Computed values

Crystal; System; Theory; Remark; Result
isolated neutral Cd–Sn diatomic system; lowest electronic state found, relative to the separated-atom limit; scalar-relativistic PBE0; not checked against measurements; "interaction energy at a separation of 1.4 Å 49.01 eV; interaction energy at a separation of 1.5 Å 31.96 eV; interaction energy at a separation of 1.6 Å 20.89 eV; interaction energy at a separation of 1.8 Å 8.798 eV; interaction energy at a separation of 2 Å 3.386 eV; interaction energy at a separation of 2.2 Å 0.929 eV"
isolated neutral As–Ag diatomic system; lowest electronic state found, relative to the separated-atom limit; scalar-relativistic Hartree-Fock; not checked against measurements; "interaction energy at a separation of 0.8 Å 453.2 eV; interaction energy at a separation of 0.9 Å 287.0 eV; interaction energy at a separation of 1 Å 178.8 eV; interaction energy at a separation of 1.1 Å 111.0 eV; interaction energy at a separation of 1.2 Å 69.95 eV; interaction energy at a separation of 1.3 Å 44.83 eV"
isolated system of two neutral germanium atoms; lowest electronic state found, relative to the separated-atom limit; scalar-relativistic ωB97M-V; not checked against measurements; interaction energy at a separation of 2 Å -1.811 eV
isolated neutral Si–Br diatomic system; lowest electronic state found, relative to the separated-atom limit; scalar-relativistic LDA; not checked against measurements; "interaction energy at a separation of 1.8 Å -2.422 eV; interaction energy at a separation of 2 Å -4.226 eV"
isolated neutral O–Mg diatomic system; lowest electronic state found, relative to the separated-atom limit; scalar-relativistic ωB97M-V; not checked against measurements; "interaction energy at a separation of 0.07 Å 12397.6 eV; interaction energy at a separation of 0.1 Å 7350.5 eV; interaction energy at a separation of 0.125 Å 5158.4 eV; interaction energy at a separation of 0.15 Å 3807.1 eV; interaction energy at a separation of 0.2 Å 2303.4 eV; interaction energy at a separation of 0.25 Å 1508.7 eV"
isolated neutral Ge–Mo diatomic system; lowest electronic state found, relative to the separated-atom limit; scalar-relativistic CCSD(T); not checked against measurements; "interaction energy at a separation of 1 Å 150.8 eV; interaction energy at a separation of 1.1 Å 97.58 eV; interaction energy at a separation of 1.2 Å 63.48 eV; interaction energy at a separation of 1.3 Å 41.03 eV; interaction energy at a separation of 1.4 Å 25.73 eV; interaction energy at a separation of 1.5 Å 15.69 eV"
an isolated pair of neutral P and Pb atoms; lowest electronic state found, relative to the separate atoms; scalar-relativistic ωB97M-V; "not checked against measurements; lacks spin-orbit coupling, which matters here"; "interaction energy at a separation of 1.6 Å 9.691 eV; interaction energy at a separation of 1.8 Å 2.066 eV; interaction energy at a separation of 2 Å -1.105 eV; interaction energy at a separation of 2.2 Å -2.218 eV"
isolated neutral P–Te diatomic system; lowest electronic state found, relative to the separated-atom limit; scalar-relativistic CCSD(T); not checked against measurements; "interaction energy at a separation of 1.6 Å 9.411 eV; interaction energy at a separation of 1.8 Å 1.305 eV; interaction energy at a separation of 2 Å -1.932 eV; interaction energy at a separation of 2.2 Å -2.861 eV"